DFT results

Compound; Symmetry; Functional; Remark; net magnetization [μB per atom]
antifluorite Na2O; -; PBE; -; 0.0
K2Pb2O3; I213, #199; r2SCAN; -; 0.0
Ta3C2; R-3m, #166; r2SCAN; -; 0.0
ReCo2Pd2; P63/mmc, #194; r2SCAN; -; 0.0
YCuSn; P63/mmc, #194; r2SCAN; -; 0.0
Cs2PdI2Br2; Cmmm, #65; r²SCAN+rVV10; -; 0.0
LaAl2Ge2; R-3m, #166; PBE; -; 0.0
B3PO3; Amm2; r2SCAN; -; 0.0
RbDySe4; P4/nbm, #125; r2SCAN; 4f moments left out; 0.0
NiBeSi; Pnma, #62; r2SCAN; -; 0.0
La3V4O12; Pmm2, #25; PBE; -; 0.0
NpCoC2; Amm2, #38; r2SCAN; the magnetic order is undecided; 0.0